DFT results

methylated amorphous SiO2 (a model of SiOCH), with 2.8 Si-CH3 and 1.4 OH per nm², reaction OH* + OctPO3H2 → C8H18O3P* + H2O (OctPO3H2 = octylphosphonic acid), 2.90 nm² cell, gas at 10 Pa / transition-state theory on r²SCAN+rVV10 (remark: this method missed its lab check on sticking probabilities; one patch of a glass that a learned potential made; the slab may have a lower form) / activation energy of the reaction from the adsorbed state, from the local Arrhenius slope at 250 °C 0.77 eV / base-10 logarithm of the Arrhenius A factor for reaction from the adsorbed precursor state in s⁻¹ at 250 °C 11.6 / common logarithm of the forward reaction rate coefficient (per second, from the adsorbed state) at 250 °C 4.2 / base-10 logarithm of the reverse rate coefficient in s⁻¹ at 250 °C 8.2 / log10 γ (γ = reaction probability per collision) at 250 °C -3.2
amorphous Si3N4 with 4.3 × 10¹⁴ F/cm² and 4.3 × 10¹⁴ NH/cm², reaction N-H* + MoF6 → N-MoF5* + HF, at a gas pressure of 10 Pa, in a 1.16 nm² simulation cell / transition-state theory on HSE06-D3(BJ)//r²SCAN+rVV10 (remark: r2SCAN+rVV10 missed its lab check on sticking probabilities; its edge-sharing tetrahedra may be unusually reactive; one patch of a glass that a learned potential made; the slab has a lower form; with estimated vibrations) / activation energy of the reaction from the adsorbed state, from the local Arrhenius slope at 250 °C 0.76 eV / common logarithm of the forward reaction rate coefficient (per second, from the adsorbed state) at 250 °C 6.2 / base-10 logarithm of the reverse rate coefficient in s⁻¹ at 250 °C 2.4 / log10 γ (γ = reaction probability per collision) at 250 °C -8.7